PBEsol on r2SCAN+rVV10 geometries gives a metal-ferroelectric-metal stack of (001)-oriented Pca2_1 Hf0.5Zr0.5O2 and Si-terminated CoSi2(001) at zero bias (8 cation planes thick, ordered alloy, fluorite-type CoSi2 strained to fit the film, abrupt single-domain model, polarization counted from cubic fluorite, with 1/2 O removed and 1/2 N added for each outermost cation at its top interface, polarized away from the top interface) (remark: the same calculation in HSE06 missed its lab check; the electrode is strained by up to 5.1%) an electron injection barrier at the electrode from which the polarization points away of 1.28 eV, a φ_Bn at the interface where P points from the film into the electrode of 1.30 eV, a p-type Schottky barrier with polarisation pointing away from the interface of 2.73 eV and a φ_Bp at the interface where P points from the film into the electrode of 2.71 eV.
RPBE//r2SCAN+rVV10 predicts that the etch step (*Si)(*SiH)2Si(CH3) + HF(g) → (*Si)(*SiH)SiF(CH3) + *SiH2 (HF breaking the Si-Si chain bond) on Si(110) with a monolayer of H (one on each outermost Si atom) (supercell cross-section 1.25 nm²) (remark: r2SCAN+rVV10 missed its lab check on barriers) has an E_a (from the adsorbed state) of 2.17 eV, a transition-state energy minus the sum of the isolated reactant energies of 2.15 eV and a reverse activation energy of 1.35 eV.
LAK on r2SCAN geometries predicts that InGaZnO4:Sn (R3m) at a doping concentration of 7.7×10²⁰ cm⁻³ (6.25% of Zn replaced) (crystal with separate Ga and Zn layers, neutral dopants in a periodic supercell, undoped r2SCAN lattice parameters, without SOC) (remark: the same calculation in HSE06 missed its lab check) has an absorption-edge blueshift of the pristine host in the rigid-band approximation (RBA) at equivalent electron doping of 1.409 eV, an optical effective mass m*_opt from rigidly filling the undoped host's conduction band with as many electrons of 0.497 m0 and an unscreened ħω_p (undoped host, rigid bands, same electron concentration) of 2.06 eV.
rev-vdW-DF2 predicts that the CF2CCHCCF* → CCCHCCF2* + F* step on a θ-CuAl2(101) slab with mixed Al/Cu termination (remark: the surface itself rearranges) has a length of the breaking F-C bond in the transition state of 1.59 Å, a magnitude of the TS imaginary frequency with the slab atoms held fixed of 190 cm^-1, a Q_ads^TS (Bader, net) of -2.80 e and a ZPE correction to the forward barrier of -0.03 eV.
ωB97M-V//ωB97X-D3(BJ) (ωB97X-V for some structures) gives gas-phase SiH2Cl2 activation by RuCl2(CO)2 through oxidative addition to yield Ru(SiH2Cl)Cl3(CO)2 an Eckart tunnelling correction κ (triplet path, highest transition state, 100 °C) of 1, an Eckart tunnelling correction κ (triplet path, highest transition state, 200 °C) of 1, an Eckart tunnelling correction κ (triplet path, highest transition state, 300 °C) of 1 and an Eckart tunnelling correction κ (triplet path, highest transition state, 400 °C) of 1.
DD-r2SCAN predicts that interstitial vanadium diffusion in quartz-type germanium oxide (path: the lowest for long-range travel along one line, charge +2) (remark: a rival form or path lies close; the supercell may bias an open shell's anisotropy; not checked against measurements) has a strain derivative of the migration barrier for biaxial strain in the (001) plane (tensile positive) of 5 meV/%, a min. dE_m/dε over orientations (uniaxial stress ∥ [100], tensile ε > 0) of -36 meV/% and a highest change in migration barrier per unit tensile strain over all orientations, uniaxial stress along [100] of 33 meV/%.
optB88-vdW//rev-vdW-DF2 gives the reaction Hf(HN(CH3)2)(N(CH3)2)2Cp(NH)* → Hf(N(CH3)2)2Cp(NH)* + HN(CH3)2* on Hf/N-terminated HfN(100) (remark: the same calculation in rev-vdW-DF2 missed its lab check; the barrier may be far too high, as the path may not begin at the reactant's lowest pose; no saddle, as the path falls straight to the products) a ΔE_max of the proposed path vs. adsorbed reactant of 0.78 eV.
r2SCAN meta-GGA gives an O atom (bonded to 2 In and 2 Ga; to 1 In and 2 Ga without the defect; 3.36 Å from the defect) at interstitial H (charge +1; as a hydroxyl; nearest metals Ga at 2.5 Å, In at 2.6 Å, Ga at 2.7 Å, Ga at 2.8 Å and In at 3.2 Å) in indium gallium oxide (amorphous, 1 In per 2 Ga) (remark: such values missed their lab check; a learned potential made the glass) a ¹⁷O quadrupole coupling C_Q (eQV_zz/h) of -3.37 MHz and a η (EFG) of 0.49.
rev-vdW-DF2 gives the reaction SiH4* + F* → SiH3* + HF* on Si-terminated TaSi2(10-12) precovered with 15.7 F per nm² (cell cross-section 1.53 nm^2) (remark: this method missed its lab check on clean surfaces' barriers; the layer has a lower arrangement that the search missed; the surface itself rearranges; the layer rearranges into a lower form than its reference; the search may have missed a lower arrangement of the layer; may include a further rebuilding of the surface; a lower path, on which other bonds change too, may exist; it binds differently on the clean surface) a ΔE_a,app (covered − clean), with gas-phase reference states of 1.25 eV.
ωB97M-V/SMD//B3LYP-D4 gives F⁻-induced Si–N bond scission in the SiCN model cluster Si(OH)3-N(CH3)SiH3 in water (explicit solvation by 3 further H2O, 1 mol dm⁻³ etchant, by an associative mechanism) (remark: this method missed its lab check; the change with temperature is unreliable; ωB97M-V's Si-N barriers are far below those from measured etch rates) a largest free energy barrier at 80 °C measured from the reactants or any preceding minimum of 74.7 kJ mol⁻¹ and a log10 of the Eyring rate constant per bond (s⁻¹) at 80 °C and 1 M etchant of 1.8.
r2SCAN meta-GGA gives indium(III) arsenide (InAs) (F-43m) (strained along the (100) plane normal, no lateral cell relaxation) a deformation energy ΔE at 1.2% strain in tension of 1.0 meV atom⁻¹, a deformation energy ΔE at 3% strain in tension of 6.4 meV atom⁻¹, a deformation energy ΔE at 6% strain in tension of 25.2 meV atom⁻¹, a deformation energy ΔE at 9% strain in tension of 55.2 meV atom⁻¹, a deformation energy ΔE at 12% strain in tension of 95.4 meV atom⁻¹ and a deformation energy ΔE at 15% strain in tension of 144.8 meV atom⁻¹.
one-shot HSE06 on r2SCAN+rVV10 orbitals and geometries predicts that a free-standing (001) film of 6 cation layers cut from antipolar orthorhombic (Pbca) ZrO2 (indexed on a 10.1 × 5.3 × 5.1 Å cell, with 2 H2O taken up on each face per 53 Å² cell) (remark: the same calculation in r2SCAN+rVV10 missed its lab check; the bare film is only metastable) has a binding energy per adsorbed H2O relative to the pristine film (negative for favorable binding) of -2.056 eV.
r2SCAN ΔSCF predicts that an N atom (bonded to 1 Si at 1.72 Å and 5 Ti at 2.16 to 2.66 Å; 3.0 Å from the defect's centre; 0.5 Å outside the electrode's outer plane) at an N vacancy (in the electrode's outer plane) in a stack of metal-insulator-metal stack (amorphous SiO2, TiN(001) electrodes, O excess of 1.7 atoms/nm²) (remark: atoms' shifts narrowly missed their lab check; one small model of the interface) has a N 1s core-electron binding energy (CEBE) from the Fermi level, with one-line calibration to experiment of 397.57 eV and a N 1s core-level shift relative to the mean binding energy inside the defect-free electrode of 0.35 eV.
r2SCAN on HSE06 geometries predicts that Ga on Hf's site next to interstitial H in HfZrO4 (Pc) (polar orthorhombic phase, Hf and Zr in alternate (001) planes, charge -1, spin 1/2, about C1 symmetry, nucleus: O with 1 Hf at 1.98 Å and 1 Zr at 2.04 Å, 2.47 Å from the atom with the most spin) (remark: this charge is never the stable one) has a C_Q(¹⁷O) of 1.20 MHz and a Voronoi atomic spin population ρ of 0.043 electrons.
r2SCAN on HSE06 geometries gives a Cl–F defect pair (Cl_O–F_O) in corundum (aluminium oxide) (charge +1, spin 1/2, about C1 symmetry, nucleus: O with 4 Al at 1.87 to 1.99 Å, 3.9 Å from the atom with the most spin) (remark: this charge is never the stable one) a Voronoi atomic spin population ρ of 0.022 electrons.
r2SCAN meta-GGA predicts that an In atom (bonded to 5 O; to 6 O without the defect; 3.95 Å from the defect) at an O vacancy holding one H (charge +1; as H on metal; the missing O was bonded to 4 In; nearest metals In at 2.2 Å, In at 2.2 Å, In at 2.5 Å, In at 2.6 Å and Ga at 3.6 Å) in amorphous In-Ga oxide (In:Ga = 2:1) (remark: such values missed their lab check, which had only other elements; a learned potential made the glass) has a C_Q(¹¹⁵In) of -172 MHz and a η (EFG) of 0.81.
r2SCAN+rVV10 predicts that initially clean diamond(100)-(2×1) with symmetric dimers after adsorption of 4.0 Cl atoms per nm² (1.01 nm^2 surface supercell) (remark: r2SCAN+rVV10's magnetism here may be an artefact; this method missed its lab check on level shifts) has a highest occupied state of the slab's upper half relative to the vacuum level of -6.04 eV and a lowest unoccupied state in the upper half of the slab, referenced to the vacuum level of -4.18 eV.
r2SCAN meta-GGA predicts that transport of a substitutional Sn atom with an accompanying vacancy on the Ni sublattice along the Σ3 (111)[1-10] symmetric tilt grain boundary of CsCl-prototype NiAl (remark: not checked against measurements) has a point-defect segregation energy from bulk NiAl (negative if exothermic) of -2.06 eV.
HISS gives Bi on Ge's site next to interstitial O in diamond-cubic Ge (Fd-3m) (net spin 1 μB at charge 0 and 0 μB at charge -1) (remark: one charge is never the lowest (negative U); the pair isn't bound at some charges; such values missed their lab check) a relaxation energy in charge state 0, from the equilibrium geometry of charge state -1 of 0.33 eV, a mean number of phonons emitted (Huang–Rhys factor) on relaxing in charge state 0 from the charge -1 geometry of 33, a ħω_eff, charge state q = 0, along the 0/-1 configuration coordinate of 10 meV, a relaxation energy in charge state -1, from the equilibrium geometry of charge state 0 of 0.49 eV, a mean number of phonons emitted (Huang–Rhys factor) on relaxing in charge state -1 from the charge 0 geometry of 30 and a ħω_eff, charge state q = -1, along the 0/-1 configuration coordinate of 16 meV.
r2SCAN with semicore states gives a Ga atom (bonded to 5 O at 1.82 to 2.17 Å) in indium gallium oxide (amorphous, 1 In per 5 Ga) (pristine structure from quench run 7) (remark: such values missed their lab check; a learned potential made the glass) a ⁷¹Ga quadrupole coupling constant (C_Q) of 13.2 MHz.
r2SCAN+rVV10//rev-vdW-DF2 gives the dissociation of adsorbed N2H4 into adsorbed NH2NH and H on PF3-precovered Ru(0001) (2.9 PF3 per nm²) (cell cross-section 1.02 nm^2) (remark: the same calculation in rev-vdW-DF2 missed its lab check on clean surfaces' barriers; any barrier to entering the layer is left out) an E_TS − E(gas-phase reactant) of -1.12 eV.
ωB97M-V//ωB97X-D3(BJ) gives the protolytic cleavage of a ligand from Al(CH3)3 by CH3C(O)OH yielding Al(CH3C(O)O)(CH3)2 and CH4 in the gas phase a molar reaction enthalpy Δ_rH at T = 298 K of -221.8 kJ mol⁻¹, a ΔG of reaction at 100 °C and 1 bar of -204.1 kJ mol⁻¹, a ΔG of reaction at 200 °C and 1 bar of -199.5 kJ mol⁻¹, a ΔG of reaction at 300 °C and 1 bar of -195.0 kJ mol⁻¹ and a ΔG of reaction at 400 °C and 1 bar of -190.3 kJ mol⁻¹.
r2SCAN+rVV10 predicts that Pt/Al(111) (single adatom, 1.5% biaxial tensile strain) (remark: not checked against measurements; the adatom is metastable, as it's lower once it enters or rearranges the surface) has a lowest-barrier direction's hop activation energy of 0.075 eV and an energy barrier for the exchange mechanism with a surface atom of 0.240 eV.
r2SCAN+rVV10 predicts that a surface W atom (bonded to 10 W, and to Ru of the adsorbate; 0.1 Å above the adsorbate-free surface's top heavy atom) beside the adsorbed product of the step Ru(dmbd)(CO)3 → Ru(dmbd)(CO)2* + CO* (dmbd = 2,3-dimethylbutadiene) on pristine tungsten (110) substrate (surface concentration Γ = 0.88 nm⁻²) (remark: the product may have lower forms) has a d_min(W–W) of 2.69 Å, a longest W–W bond length of 3.29 Å and a d(W–Ru_ads) of 2.72 Å.